At the r2SCAN, on the structure from r2SCAN+rVV10 level, SbAsO3 [No. 61] shows an optical relative permittivity at the r²SCAN level of 4.28.